First-principles data

Task: estimate the r2SCAN+rVV10 result for a shorted capacitor of wurtzite Al0.67Sc0.33N (0001) between Ti-ended TiN(111) electrodes (8 cation planes thick, ordered alloy with zigzag chains of the rarer cation, rock-salt TiN strained to fit the film, abrupt single-domain model, polarized from bottom to top, with one N vacancy in the layer of cation plane 5 from the bottom, one per 55 Å², neutral cell, planes counted from the interface that the polarization points away from) (remark: not checked against measurements; the electrode is strained by up to 5.6%).
Answer: layer-resolved density of states at E_F for cation layer 7 0.0048 per eV per cation and layer-resolved density of states at E_F for cation layer 8 0.016 per eV per cation

Q: What does r2SCAN+rVV10 give for a ferroelectric o-phase (Pca21) HfO2 (001) layer between two grounded Mo (110) contacts (8 cation planes thick, bcc Mo strained to fit the film, abrupt single-domain model, polarization counted from cubic fluorite, with 1 O added for each outermost cation at its top interface, polarized toward the top interface, planes counted from the interface that the polarization points away from) (remark: not checked against measurements)?
A: The layer-resolved density of states at E_F for cation layer 7 is 0.0030 per eV per cation and the layer-resolved density of states at E_F for cation layer 8 is 0.047 per eV per cation.